First-principles data

r2SCAN+rVV10+SOC run on Zn2SeTe in P3m1 finished: m_e* = 0.12 m₀
r2SCAN+rVV10 run on Mg₃Zn₃Se₄Te₂ in P3m1, No. 156 finished: m_e* = 0.20 m₀